Experimentally, PtO2 (phase not stated) has a formation enthalpy of -133.3 kJ/mol. r2SCAN+D3(BJ) gives CaCl2-type PtO2 an E_f of -0.64 eV per atom. MS1 predicts that Zn4SnGeSi2As8 (P1) has a density of states within about 0.4 eV of the Fermi energy of 0.082 states/eV per atom. PBEsol predicts that the (10-10) facet of Fe3Sn (#194) (13.9 Å thick layer) has a mean distance to the closest neighbouring atom of 2.466 Å, an extent of the slab's atomic coordinates along the surface normal of 12.57 Å and a minimum nearest-neighbour distance of 2.343 Å. r2SCAN gives a (100) film of Co2Pd2Ni5 (about 10 Å thick (on the ordered crystal's own axes), with Mn for the outermost Co) a density of states within about 0.2 eV of the Fermi energy of 0.932 states/eV per atom, a spin polarization near the Fermi level of -68.36 % and a largest atomic spin magnetic moment of 4.159 μ_B. r2SCAN+SOC predicts that La3IrPd2Sn3 (#189) (remark: doubtful: it includes the strain energy of another functional's geometry) has an E_f of -0.97 eV per atom. PBEsol predicts that the (010) facet of YPtAl (#62) (4.4 Å thick layer) has an electron work function of 3.79 eV. LDA gives the (010) facet of WIrO4 (#65) (6.7 Å thick layer) a surface energy per unit area of 1.61 J/m^2. HSE06 gives the (110) facet of IrNiSi (#216) (3.8 Å thick layer) (remark: doubtful: it includes the strain energy of another functional's geometry) a surface energy per unit area of 2.34 J/m^2. r2SCAN+D3(BJ)-ATM predicts that ZrPd14In (#123) has a density of states within about 0.4 eV of the Fermi energy of 0.966 states/eV per atom. HSE06 predicts that Se(Br) (site 1 of 2) in ordered LiBr0.5I0.5 (#8) (1 out of 12) has a calculated largest gap near EF of 3.389 eV, a calculated energy of the lowest unoccupied state relative to the highest occupied state of 1.656 eV, a net spin magnetic moment per cell of 1 μ_B and a largest atomic spin magnetic moment of 0.575 μ_B. sX-LDA gives a sheet of BiSeBr (P3m1) (2 layers) (remark: doubtful) an EA of 4.82 eV. r2SCAN+D3(BJ)-ATM gives Pd5Ag4Zn (P4/mmm) (remark: doubtful: it includes the strain energy of another functional's geometry) an E_f of -0.19 eV per atom.